{"compound": "pristine Ru(0001)", "system": "reaction Ru(tmm)(CO)3 → Ru(tmm)(CO)2* + CO* (Ru(tmm)(CO)3 = tricarbonyl(trimethylenemethane)ruthenium) at a full inhibitor layer of FC6H4NH2 (bound by FC6H4NH2 → C6H5NF* + ½ H2; 2.5 per nm²), 1.57 nm² supercell, gas pressure 10 Pa", "method": "transition-state theory on optB88-vdW//r2SCAN+rVV10", "remark": "not checked against measurements; from a constrained structure, not a true saddle; the inhibitors move aside, over an unknown barrier; the top may be a constrained point on the way into the layer; with estimated vibrations", "log₁₀ of the net reaction rate per surface site (s⁻¹) at 150 °C, side reactions ignored": -12.0, "log₁₀ of the net reaction rate per surface site (s⁻¹) at 250 °C, side reactions ignored": -10.1, "log₁₀ of the net reaction rate per surface site (s⁻¹) at 350 °C, side reactions ignored": -8.7}
{"compound": "α-cristobalite SiO2(101) surface with a single-silanol density of 4.9 nm⁻²", "system": "reaction O-H* + Hf(MeCp)2Me(OMe) → O-Hf(MeCp)2Me* + MeOH (Hf(MeCp)2Me(OMe) = methoxo(methyl)bis(methylcyclopentadienyl)hafnium), 1.63 nm² of surface per supercell", "method": "HSE06-D3(BJ)//r2SCAN+rVV10", "remark": "not checked against measurements", "final-state energy with products adsorbed, relative to reactants at infinite separation [eV]": -1.68, "reaction energy between isolated reactants and isolated products [eV]": -0.99, "byproduct desorption energy, E_des [eV]": 0.69}
{"compound": "amorphous HfO2 with 6.7 OH per nm²", "system": "reaction O-H* + HfCl4 → O-HfCl3* + HCl at a full inhibitor layer of FC6H4NH2 (bound by FC6H4NH2 + OH* → C6H5NF* + H2O; 3.3 per nm²), less one molecule per cell,, 1.19 nm² cell", "method": "ωB97M-V//r2SCAN+rVV10", "remark": "not checked against measurements; one patch of a glass that a learned potential made", "ΔETS (vs. separated reactants) [eV]": -1.27, "activation barrier from the adsorbed state [eV]": 1.76, "change in transition-state energy due to the inhibitor (inhibited − uninhibited, most favorable site on each) [eV]": 0.34, "final-state energy with products adsorbed, relative to reactants at infinite separation [eV]": -1.59, "reaction energy between isolated reactants and isolated products [eV]": -1.42}
{"compound": "pristine Cu(111)", "system": "reaction Rh(acac)3 → Rh(acac)2* + acac* (Rh(acac)3 = tris(acetylacetonato)rhodium), 1.48 nm² of surface per supercell", "method": "RPBE//r2SCAN+rVV10", "remark": "r2SCAN+rVV10 missed its lab check on barriers", "ΔETS (vs. separated reactants) [eV]": 3.52}
{"compound": "amorphous MoO3 with 4.1 OH per nm² (a model of molybdenum's native oxide)", "system": "reaction Mo(C6H6)2 → Mo(C6H6)* + C6H6, 1.46 nm² cell, gas at 10 Pa", "method": "transition-state theory on rev-vdW-DF2//r2SCAN+rVV10", "remark": "this method missed its lab check on sticking probabilities; a higher saddle may lie on the way; a lower path may exist; a structure isn't fully relaxed; from a constrained structure, not a true saddle; its electronic state is in doubt; one patch of a glass that a learned potential made; other bonds change too; the path was followed in a higher electronic state; with estimated vibrations", "log₁₀ of the net reaction rate per surface site (s⁻¹) at 150 °C, side reactions ignored": 3.6, "log₁₀ of the net reaction rate per surface site (s⁻¹) at 250 °C, side reactions ignored": 4.2, "log₁₀ of the net reaction rate per surface site (s⁻¹) at 350 °C, side reactions ignored": 4.1, "log₁₀ of the net reaction rate per surface site (s⁻¹) at 450 °C, side reactions ignored": 4.1}
{"compound": "pristine W(110)", "system": "reaction AlMe2(OiPr) → AlC4H10O* + CH3* (AlMe2(OiPr) = isopropoxodimethylaluminium) at a full inhibitor layer of butanethiol (bound by BuSH → C4H9S* + ½ H2; 6.1 per nm²), less one molecule per cell,, 1.48 nm² of surface per supercell", "method": "optB88-vdW//r2SCAN+rVV10", "remark": "not checked against measurements; the inhibitors move aside, over an unknown barrier; the reference layer relaxed to a lower form; the top may be a constrained point on the way into the layer", "ΔETS (vs. separated reactants) [eV]": 0.50, "change in transition-state energy due to the inhibitor (inhibited − uninhibited, most favorable site on each) [eV]": 3.04}
{"compound": "a-Ta2O5 (4.7 OH/nm²)", "system": "reaction O-H* + MoCp2H2 → O-MoH(C5H5)2* + H2 (MoCp2H2 = bis(cyclopentadienyl)dihydridomolybdenum), 1.27 nm² supercell, gas pressure 10 Pa", "method": "transition-state theory on rev-vdW-DF2//r2SCAN+rVV10", "remark": "this method missed its lab check on sticking probabilities; a lower path may exist; a structure isn't fully relaxed; one patch of a glass that a learned potential made; the slab has a lower form", "log₁₀ of the net reaction rate per surface site (s⁻¹) at 150 °C, side reactions ignored": -3.6, "log₁₀ of the net reaction rate per surface site (s⁻¹) at 250 °C, side reactions ignored": -3.1, "log₁₀ of the net reaction rate per surface site (s⁻¹) at 350 °C, side reactions ignored": -2.7, "log₁₀ of the net reaction rate per surface site (s⁻¹) at 450 °C, side reactions ignored": -2.4}
{"compound": "hydroxylated monoclinic ZrO2(-111) facet bearing 4.5 bridging OH groups per square nanometer", "system": "reaction [C5H7O2]* + Zr(NMe2)4 → NMe2* + [C5H7O2]Zr(NMe2)3* (Zr(NMe2)4 = tetrakis(dimethylamido)zirconium) at a full inhibitor layer of acetylacetone (enol) (bound by Hacac + OH* → C5H7O2* + H2O; 3.0 per nm²), 1.33 nm² supercell, gas pressure 10 Pa", "method": "transition-state theory on ωB97M-V//r2SCAN+rVV10", "remark": "not checked against measurements; a higher saddle may lie on the way; an unconfirmed saddle; with estimated vibrations", "log10 of the first-order rate constant for reaction of the adsorbed species, in s⁻¹, at 250 °C": -17.9}
{"compound": "NH2/H-terminated Si(100)-(2×1) (one of each per dimer, all NH2 on the same side of the dimer row)", "system": "reaction N-H* + MoO2Cl2 → N-MoO2Cl* + HCl at a full inhibitor layer of butanethiol (bound by BuSH + NH2* → C4H9S* + NH3; 3.4 per nm²), less one molecule per cell,, 1.18 nm² of surface per supercell", "method": "HSE06-D3(BJ)//r2SCAN+rVV10", "remark": "not checked against measurements", "final-state energy with products adsorbed, relative to reactants at infinite separation [eV]": -0.20, "reaction energy between isolated reactants and isolated products [eV]": 0.06}
{"compound": "clean TiN(100) surface", "system": "reaction [C4H7O]* + Mo(CO)6 → [C4H7O]Mo(CO)5* + CO at a full inhibitor layer of butanal (bound by butanal → C4H7O* + ½ H2; 5.6 per nm²), less one molecule per cell,, 1.78 nm² of surface per supercell", "method": "rev-vdW-DF2//r2SCAN+rVV10", "remark": "not checked against measurements", "final-state energy with products adsorbed, relative to reactants at infinite separation [eV]": 1.70, "reaction energy between isolated reactants and isolated products [eV]": 1.68}
{"compound": "bare TiC(100)", "system": "reaction Hf(NEtMe)4 → Hf(NEtMe)3* + NEtMe* (Hf(NEtMe)4 = tetrakis(ethylmethylamido)hafnium), 1.21 nm² cell", "method": "optB88-vdW//r2SCAN+rVV10", "remark": "r2SCAN+rVV10 missed its lab check on barriers; a higher saddle may lie on the way; crowded by its periodic images", "activation barrier from the adsorbed state [eV]": 0.91, "ΔETS (vs. separated reactants) [eV]": -1.48}
{"compound": "bare Rh(111)", "system": "reaction HfCl4 → HfCl4* (between the inhibitors) at a full inhibitor layer of (dimethylamino)trimethylsilane (bound by SiMe3(NMe2) → SiC5H14N* + ½ H2; 2.0 per nm²), 0.99 nm² cell", "method": "rev-vdW-DF2//r2SCAN+rVV10", "remark": "not checked against measurements; its electronic state is in doubt; r2SCAN+rVV10's magnetism here may be an artefact; the inhibitors move aside, over an unknown barrier; the top may be a constrained point on the way into the layer", "ΔETS (vs. separated reactants) [eV]": 0.09, "activation barrier from the adsorbed state [eV]": 0.71}